Simulation summary

PBEsol run on Sr7In3N2 (space group Cmmm) finished: crystal density = 4.70 g cm⁻³, E_hull (compound itself excluded from the hull) = 22 meV/atom, DOS at the Fermi level = 0.84 per eV per atom
r2SCAN run on Y6CoBi2 (space group P-62m) finished: crystal density = 6.63 g cm⁻³, E_hull (compound itself excluded from the hull) = 17 meV/atom, E_coh = 4.33 eV atom⁻¹, DOS at the Fermi level = 0.54 per eV per atom
r2SCAN run on Fe5Ni4 (space group I4/mmm) finished: crystal density = 8.38 g cm⁻³, E_hull (compound itself excluded from the hull) = 68 meV/atom, E_coh = 4.69 eV atom⁻¹, DOS at the Fermi level = 0.75 per eV per atom
r2SCAN run on Al2VO5 (space group Cmcm) finished: crystal density = 3.83 g cm⁻³, E_hull (compound itself excluded from the hull) = 46 meV/atom, E_coh = 6.26 eV atom⁻¹
r2SCAN run on Rb2LiGaF6 (space group R-3m) finished: crystal density = 4.30 g cm⁻³, E_hull (compound itself excluded from the hull) = -18 meV/atom, E_coh = 4.22 eV atom⁻¹
r2SCAN run on matlockite (lead chlorofluoride) finished: crystal density = 7.09 g cm⁻³, E_hull (compound itself excluded from the hull) = -42 meV/atom, E_coh = 3.68 eV atom⁻¹; vs measured: density 7.12 g/cm³ (matlockite, specific gravity)
r2SCAN+rVV10 run on CsNa2P (space group Pmmn) finished: crystal density = 2.80 g cm⁻³, E_hull (compound itself excluded from the hull) = 4 meV/atom, E_coh = 2.08 eV atom⁻¹
r2SCAN run on Ni5Al2Ge (space group I4/mmm) finished: crystal density = 7.65 g cm⁻³, E_hull (compound itself excluded from the hull) = 60 meV/atom, E_coh = 4.68 eV atom⁻¹, DOS at the Fermi level = 0.46 per eV per atom
r2SCAN run on Sr2N (strontium subnitride) (space group R-3m) finished: crystal density = 3.52 g cm⁻³, E_hull (compound itself excluded from the hull) = -95 meV/atom, E_coh = 3.48 eV atom⁻¹, DOS at the Fermi level = 0.29 per eV per atom; vs measured: density 3.547 g/cm³ (X-ray)
r2SCAN run on Cu2GaBS4 (space group I-42m) finished: crystal density = 4.30 g cm⁻³, E_hull (compound itself excluded from the hull) = 40 meV/atom, E_coh = 4.12 eV atom⁻¹
r2SCAN run on CaBe2As2 (space group P-3m1) finished: crystal density = 3.92 g cm⁻³, E_hull (compound itself excluded from the hull) = -105 meV/atom, E_coh = 3.84 eV atom⁻¹
r2SCAN+rVV10 run on Cu2CdGeTe2Se2 (space group C2) finished: crystal density = 5.93 g cm⁻³, E_hull (compound itself excluded from the hull) = 21 meV/atom, E_coh = 3.30 eV atom⁻¹
r2SCAN run on Ti10In3Sb3 (space group P-62m) finished: crystal density = 6.53 g cm⁻³, E_hull (compound itself excluded from the hull) = 53 meV/atom, E_coh = 4.22 eV atom⁻¹, DOS at the Fermi level = 0.63 per eV per atom
r2SCAN+U run on Cu2FeO2(BO3) (space group P21/c) finished: crystal density = 5.15 g cm⁻³, E_hull (compound itself excluded from the hull) = 19 meV/atom
r2SCAN run on YRuCu (space group Pnma) finished: crystal density = 7.83 g cm⁻³, E_hull (compound itself excluded from the hull) = 207 meV/atom, E_coh = 4.85 eV atom⁻¹, DOS at the Fermi level = 0.45 per eV per atom
r2SCAN+rVV10 run on Ba2PrInTe5 (space group Cmc21) finished: crystal density = 5.81 g cm⁻³, E_hull (compound itself excluded from the hull) = -13 meV/atom